## Cu3As (tricopper arsenide) (P63/mmc), (0001) face
r2SCAN results
work function: 4.62 eV

## BaLaSe2(10-14) slab (R-3m)
r2SCAN results
work function: 2.00 eV